Computed values

PET-OMat-S (machine-learned potential) predicts that Mo1 P5 Ta2 Zr2 (P-6m2) has a volume of 16.6 Å³ per atom.

TASK predicts that As2 Pt1 (C2/c) (remark: doubtful) has a hole mass (harmonic mean over directions) of 1.040 m_e.

WC gives Be3 Hg1 Te4 (P-43m) a volume of 25.0 Å³ per atom.

r2SCAN+SOC predicts that Cu1 Fe1 N1 (P4/nmm) has a density of states within about 0.2 eV of the Fermi level of 0.456 states/eV per atom, a largest spin moment on one atom of 3.259 μB and a largest orbital moment on one atom, in size of 0.024 μB.